Simulation summary

* Pt2ZnGa4 [R-3m]: r2SCAN (remark: metallic, and in good metals electrons carry most of the heat) bulk-to-shear modulus ratio 4.90, longitudinal wave speed cL 2.90 km/s, shear-wave speed cs 1.16 km/s, average sound velocity 1.31 km/s, Debye temperature TD 150 K, lower limit of lattice thermal conductivity 0.43 W/(m·K)